Computed values

## monoclinic AgCu₂Al₃O₆ (C2/m, No. 12), (100)-oriented surface, 6.5 Å film
PBE+D3 results
EA: 5.19 eV

## TaMo3S6Se2 (Pm), N substituting for S (site 2 of 6), 1 in 12
PBE results
remark: doubtful
mean density of states in a window of roughly ±0.4 eV centred on EF: 0.253 states/eV per atom